Simulation summary

1. CaAlSiH (space group P3m1), on the lattice of SrAlSiH: PBEsol mean nearest-neighbour (NN) spacing 2.122 Å, average of the 3 shortest interatomic distances from the Ca site 2.466 Å
2. ordered Ge0.5Si0.5C (space group R3m, #160), ε_biax = -3.6% in the (11-20) plane, all other strains zero: PBEsol strain-induced change in total energy 50.39 meV atom⁻¹, mean in-plane stress σ_∥ (positive = tensile) -20.75 GPa